Simulation summary

Crystal, Symmetry, Case, Functional, Remark, Result
L21 AgAuZn2, -, -, r2SCAN, -, root-mean-square Fermi velocity 1.49 ×10⁶ m/s; logarithmic moment ωln of the Eliashberg function 8.0 meV; root-mean-square phonon energy ħω_2 weighted by electron–phonon coupling 11 meV; λ⟨(ħω)²⟩ 56 meV²; λ-weighted median phonon energy 7.6 meV; ħω_max 22 meV
Nb2Co2InSb, I-42d, -, r²SCAN+SOC, "The undoped crystal's own electrons and holes change the coefficient by 10 μV/K or more up to 10¹⁹ per cm³ at 900 K, and the second set's often at heavier doping and lower temperature too. Those values hang on the gap, and on giving electrons and holes the same relaxation time. HSE06 gives these bands a gap of 0.89 eV", intrinsic electrical conductivity divided by the relaxation time at 600 K 0.0042 ×10¹⁸ per Ω m s; intrinsic electrical conductivity divided by the relaxation time at 900 K 0.097 ×10¹⁸ per Ω m s
DyNi2B2C, "I4/mmm, No. 139", -, r2SCAN, -, "(1/ρ)(dρ/dT) at room temperature 0.41 % per K; 77 K resistivity 4.0 micro-ohm cm; 300 K resistivity of a 8 nm line along the most conductive of the three axes 39 micro-ohm cm; current-weighted electron mean free path at room temperature 3.7 nm; Drude lifetime τD at room temperature 6.6 fs; κe (Wiedemann–Franz, 300 K) 23 W m-1 K-1"
La3MgAlS7, "P6_3, No. 173", T = 300 K, r2SCAN, -, heat-carrier mean free path (median) 50 nm; v_median of heat-carrying phonons 2.5 km/s; median lifetime of the phonons responsible for heat conduction 15 ps
MgTaVO6, P42nm, -, r2SCAN, -, n (E ⊥ c) 2.608; index of refraction for c-polarized light 2.649
SrHfO3, "Pnma, No. 62", p-type conduction, r²SCAN+SOC, -, thermoelectric power at room temperature and a carrier density of 1e+18 cm⁻³ 757 uV/K; thermoelectric power at room temperature and a carrier density of 1e+19 cm⁻³ 559 uV/K; thermoelectric power at room temperature and a carrier density of 1e+20 cm⁻³ 369 uV/K; thermoelectric power at room temperature and a carrier density of 1e+21 cm⁻³ 198 uV/K
Pt3Ge2, "Pnma, No. 62", T = 300 K, r2SCAN, -, heat-carrier mean free path (median) 15 nm; v_median of heat-carrying phonons 1.7 km/s; median lifetime of the phonons responsible for heat conduction 7.1 ps
Mg2HgSe3, "Cc, No. 9", conduction-band electrons, r²SCAN+SOC, -, thermoelectric power at room temperature and a carrier density of 1e+18 cm⁻³ -280 uV/K; thermoelectric power at room temperature and a carrier density of 1e+19 cm⁻³ -112 uV/K; thermoelectric power at room temperature and a carrier density of 1e+20 cm⁻³ -30 uV/K